the reaction 5 Ti(CH3)2Cp2(g) + 13 Si2H6(g) → Ti5Si3(s) + 10 cyclo[CH(SiH3)CHCHCHCH](g) + 5 C2H4(g) + 3 H2(g) + 13 SiH4(g) was studied in optB88-vdW//rev-vdW-DF2 (remark: this method missed its lab check, putting depositions too far uphill), where its electronic reaction energy equals 6.84 eV, its reaction free energy with each gas at 1 bar (200 °C) equals -2.46 eV, its reaction free energy with each gas at 1 bar (300 °C) equals -4.13 eV and its reaction free energy with each gas at 1 bar (400 °C) equals -5.76 eV.

the reaction Ti(CH3)2Cp2(g) + 2/3 Si3H8(g) → TiSi2(s) + 2 CpH(g) + 1/2 C2H4(g) + 5/3 H2(g) + CH4(g) was studied in optB88-vdW//rev-vdW-DF2 (remark: this method missed its lab check, putting depositions too far uphill), where its electronic reaction energy equals 0.01 eV, its reaction free energy with each gas at 1 bar (200 °C) equals -2.10 eV, its reaction free energy with each gas at 1 bar (300 °C) equals -2.53 eV and its reaction free energy with each gas at 1 bar (400 °C) equals -2.95 eV.

the reaction Ru(cymene)(chd)(g) + 21/2 CH3OH(g) → Ru(s) + 21/2 CO(g) + 16 CH4(g) (chd: 1,3-cyclohexadiene, cymene: p-cymene) was studied in RPBE//rev-vdW-DF2 (remark: this method missed its lab check, putting depositions too far uphill), where its electronic reaction energy equals -3.32 eV, its reaction free energy with each gas at 1 bar (200 °C) equals -15.09 eV, its reaction free energy with each gas at 1 bar (300 °C) equals -17.19 eV and its reaction free energy with each gas at 1 bar (400 °C) equals -19.27 eV.

the reaction Ni(iPr-amd)2(g) → Ni(s) + 2 CH3CH(CH3)NCHCH3(g) + 2 C2H2(g) + 2 HCN(g) + 3 H2(g) (iPr-amd: N,N'-diisopropylacetamidinate) was studied in optB88-vdW//rev-vdW-DF2 (remark: this method missed its lab check, putting depositions too far uphill), where its electronic reaction energy equals 9.33 eV, its reaction free energy with each gas at 1 bar (200 °C) equals 2.21 eV, its reaction free energy with each gas at 1 bar (300 °C) equals 0.97 eV and its reaction free energy with each gas at 1 bar (400 °C) equals -0.27 eV.